Computed values

We ran PBEsol on HSE06 geometries on a substitutional Rh impurity in diamond (carbon) (charge 0, spin 1/2, about C3v symmetry, nucleus: C with 4 C at 1.49 to 1.56 Å and 1 Rh at 2.49 Å, 1.49 Å from the atom with the most spin, mean of 3 alike) and found that its A_iso(¹³C) is -10.2 MHz, its b(¹³C) (where A∥ = a + 2b) is 0.57 MHz and its site spin magnetisation (Voronoi-cell integration) is 0.008 electrons.
We ran PBEsol on HSE06 geometries on F at an interstitial site neighboring a Be-for-Si substitution in 4H-silicon carbide (P6₃mc, No. 186) (4H polytype, charge 0, spin 1/2, on the hexagonal site of Si, about Cs symmetry, nucleus: C with 4 Si at 1.88 to 1.89 Å, 2.84 Å from the atom with the most spin) and found that its A_iso(¹³C) is 18.0 MHz, its b(¹³C) (where A∥ = a + 2b) is 6.39 MHz and its site spin magnetisation (Voronoi-cell integration) is 0.061 electrons.